Simulation summary

PBEsol gives GaIn<sub>3</sub>SbP<sub>3</sub> in R3m, #160 a mean atomic volume of 26.1 Å^3/atom.
PET-OMAD-S (machine-learned potential) gives the (110) surface of HfPtSi in F-43m (4.3 Å film) a surface energy σ of 2.08 J m⁻².
PBEsol gives the (11-20) surface of AlInAsSb in R3m, #160 (slab thickness = 8.6 Å) a theoretical band gap of 0.86 eV.
PBE predicts that a neutral V<sub>Pt</sub> center in Pt<sub>2</sub>HfSe<sub>6</sub> in P-3m1, #164 (calculated in a cell of 36 atoms) has a DOS within ~0.4 eV of E<sub>F</sub> of 0.237 states/eV per atom.